DFT results

| formula | case | functional | remark | result |
|---|---|---|---|---|
| Cl-covered Si(111) | reaction AsH3(g) + Cl* → AsH2* + HCl(g) (exchange with a surface group; the two bonds swap partners) at a surface Si atom, 1.15 nm² cell | RPBE//r2SCAN+rVV10 | not checked against measurements | reactant adsorption energy (negative if bound) 0.07 eV; overall reaction energy ΔE (isolated reactants → isolated products) 0.52 eV; reaction energy ΔE_r before product desorption, referenced to the separated reactants 0.55 eV; desorption energy E_des of the gaseous product -0.02 eV |
| low-cristobalite SiO2(101) with 4.9 single silanol groups per square nanometre | reaction O-H* + SiMe3(NEt2) → O-SiMe3* + HNEt2 (first ligand exchange), slab model with a 1.63 nm² lateral cell | ωB97M-V//r2SCAN+rVV10 with a CCSD(T) cluster correction | not checked against measurements | adsorption energy before reaction (negative if bound) -0.99 eV; reaction energy ΔE, separated reactants → separated products -1.06 eV; energy of the adsorbed products relative to the separated reactants, before desorption -1.49 eV; E_des of the gaseous product 0.43 eV |